Simulation summary

Sn2Pb3Se4Te [Cm] / TASK / theoretical largest gap near E_F 1.028 eV / theoretical HOMO-LUMO gap 1.028 eV
AlHf3N [Cmcm], boron replacing nitrogen, 1/6 substitution / HSE / N(E) within ~0.4 eV of E_F 0.384 states/eV per atom
InPdTiZr [P4mm], neutral zirconium on the indium site, supercell size: 32 atoms / MVS / N(E) within ~0.4 eV of E_F 1.027 states/eV per atom
Cd3HgO4 [Pmn21] / r²SCAN / E_f -0.94 eV/atom